Compound, Symmetry, Case, Theory, Remark, Result, expt.
orthorhombic Cd4ZnS5, Cmc21, -, r2SCAN, -, crystallographic density Dx 4.66 g/cm^3; decomposition energy ΔEd (compound minus competing phases) 5 meV atom⁻¹; atomisation energy per atom 2.89 eV/atom, -
V3SCl7, P3m1, -, r2SCAN+rVV10, -, bulk modulus 26 GPa, -
rhombohedral Hf2PSe2, R-3m, -, r2SCAN+rVV10, -, bulk modulus 51 GPa, -
Zn2WO4, Imm2, "gap: G0W0, wavelength: 248, thickness: 500", "an independent-particle absorption spectrum (r2SCAN, shifted to G0W0's gap)", -, calculated offset of the absorption edge above Eg 0.16 eV; index of refraction n for 248 nm light 2.81; optical birefringence at 248 nm 0.889, -
tetragonal Cu2MgSiTe4, I-42m, -, "HSEsol, of the electrons alone, at long wavelengths", -, refractive index n 2.851; birefringence 0.120, -
tetragonal Bi2NiO6, P42/mnm, -, Boltzmann equation in the hybrid HSE06, -, "κC/(κP + κC) at 300 K (phonon BTE, HSE06) 2.32 %; HSE06-BTE average phonon linewidth normalized by frequency at 300 K 1.24 %", -
monoclinic MgFeSi2O6, C2/c, -, r2SCAN+U, -, shear modulus G 52 GPa; Young's modulus (Y) 137 GPa, -
AuCu3-type YSn3, Pm-3m, -, r2SCAN, -, crystallographic density Dx 7.14 g/cm^3; decomposition energy ΔEd (compound minus competing phases) 82 meV atom⁻¹; atomisation energy per atom 3.87 eV/atom; D(EF) 0.60 per eV per atom, -
cubic Ba2LuOsO6, Fm-3m, -, r2SCAN, -, heat of formation -2.8 eV/atom, -
rhombohedral Pb2ZrTiO6, R3, -, "r2SCAN with the gap of HSE06, with independent particles", -, film extinction coefficient at 532 nm 0.00; thin-film refractive index (n) at λ = 532 nm 2.51, -
Ni5Cu2Sb, I4/mmm, -, r2SCAN+rVV10, -, heat of formation 0.0 eV/atom, -
monoclinic CoMnV4O12, C2/m, -, r2SCAN+U, -, Debye sound velocity 3.32 km s⁻¹; highest acoustic velocity v_max over all propagation directions 7.60 km s⁻¹; minimum sound velocity over all directions 1.91 km s⁻¹; characteristic acoustic impedance of the polycrystalline material 22.7 MRayl; amorphous limit of the lattice thermal conductivity at 300 K from the Cahill model 1.13 W/mK, -
orthorhombic Fe5Ir3, Cmmm, -, PBEsol, -, "mean current spin polarization ⟨P⟩ (e-ph scattering only) 47 %; phonon-limited current spin polarization P, maximized over direction 54 %; magnitude of the mean phonon-limited current spin polarization 47 %; phonon-limited electrical resistivity at 300 K in the lowest-resistivity direction 24.41 μΩ cm", -
monoclinic BaAg2Sn2, C2/m, spin polarisation off, r2SCAN+rVV10, -, heat of formation -0.4 eV/atom, -
Bi2VO5, Ama2, -, "Meep, on r2SCAN+U with the gap of HSE06", -, 365 nm extinction ratio as a wire-grid polarizer 2.1 dB; WGP transmission T (λ = 365 nm) 92 %, -
HgBeSi2N4, I-4, -, "r2SCAN with the gap of HSE06, with independent particles", -, film extinction coefficient at 193 nm 0.57; thin-film refractive index (n) at λ = 193 nm 2.45, -
tetragonal Y2MgSi2, P4/mbm, -, r2SCAN, -, crystallographic density Dx 3.94 g/cm^3; decomposition energy ΔEd (compound minus competing phases) -66 meV atom⁻¹; atomisation energy per atom 4.64 eV/atom; D(EF) 0.29 per eV per atom, -
LiTlCdSe3, Cm, (51-2) surface, r2SCAN+rVV10, -, surface energy 0.5 J/m², -
LiNi3AlO5, C2/m, temperature: 300, Boltzmann equation in the hybrid HSE06, without scattering by spins, "orientationally averaged κph at T = 300 K from the BTE with HSE06 force constants 10.64 W/mK; lattice thermal conductivity along the least conductive direction at 300 K (BTE, HSE06) 8.96 W/mK; HSE06 Boltzmann-transport lattice thermal conductivity anisotropy (highest/lowest direction) at 300 K 1.37", -
triclinic K2Mg3Ge5O14, P-1, spin polarisation off, r2SCAN+U, -, heat of formation -2.3 eV/atom, -
rhombohedral Hf3O, R-3c, -, "the Boltzmann equation for a metal (r2SCAN, scaled by Ziman's formula, with PBEsol's spin-orbit correction)", -, "electrical resistivity due to phonon scattering at 77 K in the Ziman approximation, using r2SCAN with any correction for spin-orbit interaction 8.99 μΩ cm", -
Ba3ZnIn, Cmcm, (010) surface, r2SCAN, -, work function Φ 2.4 eV, -
rhombohedral Fe5Nb(PO4)6, R3, -, r2SCAN+U, the magnetic order is undecided, magnetic moment 0.1 Bohr magnetons per atom, -
sigma-Ni2P2O7, P21/c, -, r2SCAN+U, without scattering by spins, "a-axis lattice thermal conductivity κ_lat at 300 K (r2SCAN+U, phonon BTE) 3.32 W/mK; b-axis κL at 300 K from the phonon BTE with r2SCAN+U 3.43 W/mK; lattice thermal conductivity along the c axis at 300 K (BTE, r2SCAN+U) 3.18 W/mK; r2SCAN+U Boltzmann-transport lattice thermal conductivity κl along the highest-κ direction at 300 K 3.49 W/mK; directionally averaged isotopically pure lattice thermal conductivity κ_lat at 300 K from the Boltzmann transport equation with r²SCAN+U 3.34 W/mK", -
monoclinic Sn5Se6, C2/m, -, r2SCAN+rVV10, -, magnetic moment 0.0 Bohr magnetons per atom, -
trigonal NiTiTeO6, P-31c, -, Boltzmann equation in r2SCAN+U, -, "proportion of κ_lat due to intermode phonon tunnelling at 300 K (Boltzmann transport, r²SCAN+U) 4.51 %; average frequency-normalised phonon broadening at 300 K from r2SCAN+U Boltzmann transport calculations 1.78 %", -
triclinic Hf3ZrO, P-1, -, r2SCAN, -, crystallographic density Dx 11.56 g/cm^3; decomposition energy ΔEd (compound minus competing phases) 21 meV atom⁻¹; atomisation energy per atom 6.70 eV/atom; D(EF) 0.41 per eV per atom, -
B2 IrAl, Pm-3m, -, r2SCAN, -, calculated Eg 0.0 eV, -
trigonal Y6MnSi2S14, P3, -, Boltzmann equation in r2SCAN, without scattering by spins, lattice thermal conductivity anisotropy κ_max/κ_min at 300 K (r2SCAN) 1.14; lattice thermal conductivity along the least conductive direction at 300 K (r2SCAN) 1.87 W/mK; BTE-calculated mean phonon thermal conductivity κph at 300 K using the r²SCAN functional 1.96 W/mK, -
orthorhombic GeAsSe, Pnna, -, HSE06+D3, -, calculated min. direct gap 2.06 eV; crystallographic density Dx 5.22 g/cm^3; decomposition energy ΔEd (compound minus competing phases) -6 meV atom⁻¹, "density 5.03 g/cm³ (X-ray density, X-ray diffraction)"
NbIBr2Cl, C2/m, -, Boltzmann equation in r2SCAN+rVV10, -, "proportion of κL due to wave-like phonon tunnelling at 300 K (Boltzmann equation, r2SCAN) 5.79 %; κph anisotropy ratio (max/min, 300 K, r2SCAN-BTE) 5.59; 300 K lattice thermal conductivity (LTC) in the lowest-κ direction from r2SCAN Boltzmann transport calculations 0.61 W/mK; mean ratio of phonon line width to phonon frequency at 300 K (DFT-BTE, r2SCAN) 2.32 %; average lattice thermal conductivity at 300 K (r2SCAN+rVV10) 1.56 W/mK", -
α-PbO2-type MgH2, -, -, r2SCAN+rVV10, -, crystallographic density Dx 1.48 g/cm^3; decomposition energy ΔEd (compound minus competing phases) -273 meV atom⁻¹; atomisation energy per atom 2.44 eV/atom, "MgH2 (P42/mnm): density 1.4 g/cm³, cohesive energy 658.3 kJ/mol (enthalpy of atomisation at 298 K)"